DFT results

crystal	symmetry	system	theory	height relative to the unrelaxed step edge [angstrom]	lateral position relative to the bulk-terminated step edge (lower-terrace side positive) [angstrom]	shortest sulfur-copper distance [angstrom]
cubic Cu (copper)	Fm-3m	adsorbed atomic S on the (111) surface, S adsorbed at the close-packed B step (triangular microfacet), coordinated to 2 Cu at its upper edge, 1 at its base and 2 in the terrace, one adsorbate every 7.6 Å along the step, unreconstructed stepped (332) with 11.7 Å wide terraces	GGA-PBEsol	-0.21	1.93	2.31